isolated Cs atom on defective free-standing ML 1T-HfSe2 (one V_Se, upper Se sublayer), at the top of the penetration barrier | r2SCAN+rVV10 (remark: the spin state depends on the k-mesh) | atomic moment of cesium by Hirshfeld analysis 0.00 μ_B | total magnetic moment 1 μ_B